an O vacancy near the interface of amorphous HfO2 on amorphous Al2O3, 5.5 Å into the amorphous HfO2 from interface 1, total charge +2, reaction: H in the O vacancy + H on a nearby anion → the vacancy + H2 / r2SCAN + transition-state theory with a kT/h prefactor (remark: one path at one site in one model; not checked against measurements) / log10 of the backward rate constant in s⁻¹, including ZPE correction, at 125 °C 10.5 / log10 of the backward rate constant in s⁻¹, including ZPE correction, at 400 °C 11.7
amorphous In-Zn oxide (In:Zn = 1:3), Zn atom (bonded to 5 O; 3.42 Å from the defect) at an O vacancy holding two H (charge 0; as two H on metals; the missing O was bonded to 1 In and 3 Zn; nearest metals Zn at 1.9 Å, Zn at 2.1 Å, Zn at 2.2 Å, In at 2.3 Å and Zn at 3.0 Å) / DFT-r2SCAN (remark: not checked against measurements; a learned potential made the glass; with the core hole its sign may differ) / initial-state Zn 1s core-level binding energy shift relative to the Zn average in the defect-free film -0.28 eV / Zn 1s binding energy shift without final-state effects, relative to the same atom in the absence of the defect 0.02 eV
scission of surface-bound CCCCC into surface-bound CCC and C2 on the Ni/Si termination of NiSi(111) / harmonic transition-state theory on r2SCAN+rVV10//rev-vdW-DF2 (remark: the same calculation in rev-vdW-DF2 missed its lab check on barriers; the surface itself rearranges) / lg(k_fwd/s⁻¹) at 200 °C 2.6 / lg(k_fwd/s⁻¹) at 300 °C 4.5 / lg(k_fwd/s⁻¹) at 400 °C 5.9
gas-phase SiCl3⁺ production via e⁻ + SiCl3(OH) → SiCl3⁺ + OH + 2e⁻ / PBE0-D3(BJ)//ωB97X-D3(BJ) (remark: not checked against measurements) / minimum energy thermochemically required for the reaction at 0 K 13.23 eV